Calculated properties

WC-type molybdenum mononitride (P-6m2) by r²SCAN => N quadrupolar coupling magnitude 0.046 MHz, frequency of the uppermost N NQR line 0.035 MHz
TiNb2As (I-4) by r²SCAN => V/N 17.0 Å³ per atom
IrSbSe (P2_1/c) by r²SCAN => Ir 5d PDOS per atom integrated over occupied states 8.0, band center ε_5d − E_VBM of occupied Ir states -3.06 eV, Sb 5s PDOS per atom integrated over occupied states 1.6, band center ε_5s − E_VBM of occupied Sb states -9.85 eV, Sb 5p PDOS per atom integrated over occupied states 3.1, band center ε_5p − E_VBM of occupied Sb states -3.89 eV
Ni3In4 (C2/m) by r²SCAN => C44 48.0 GPa, C55 46.0 GPa, C66 30.5 GPa, C15 -20.8 GPa, C25 11.1 GPa, C35 -10.2 GPa
La5Ni2Bi (I4/mcm) by r²SCAN => magnetic moment on the nickel atom 0.14 μB
BaMnNpO5 (C2/c) by HSE => calculated smallest direct band-gap energy E_g,dir 2.56 eV
MnFeSi2 (P4/mmm) by r²SCAN => V/N 10.4 Å³ per atom
Mg15Ag (P-6m2) by r²SCAN => free-carrier plasma energy without interband screening 6.00 eV, minimum Drude plasma frequency over polarization directions 5.89 eV, lowest plasmon energy 10.76 eV, −Re(ε)/Im(ε) at a wavelength of 633 nm 3.3, α_s (opaque sample) 12 %, T_lum (film thickness 10 nm) 23 %